compound; symmetry; functional; DOS near EF (about ±0.4 eV) [states/eV per atom]
C14 Laves phase Na2Ba; P63/mmc; DFT-HSE06; 0.711